Computed values

compound & case & functional & remark & result \\
\hline
single manganese adatom on the hydrogen-terminated (111) surface of silicon (one hydrogen atom per top-layer atom) & - & rev-vdW-DF2 & the same calculation in r2SCAN+rVV10 missed its lab check on barriers; the adatom is metastable, as it's lower once it enters or rearranges the surface & hopping diffusion barrier E_hop along the lowest-barrier direction 0.265 eV \\
W/Ta3SiN2/W sandwich with bcc (110) leads and ~10 Å of melt-quenched Ta3SiN2 & most stable of 3 small samples, stacking sequence given bottom to top, close-packed rows aligned & DFT-r2SCAN & this method missed its lab check; a learned potential made the glass & W_sep (rigid) at the weakest rigid cut 4.98 J m-2; relaxed work of separation at the weakest unrelaxed cut 3.71 J m-2; unrelaxed Wad, lower W/Ta3SiN2 6.07 J m-2; unrelaxed Wad, Ta3SiN2/upper W 5.80 J m-2 \\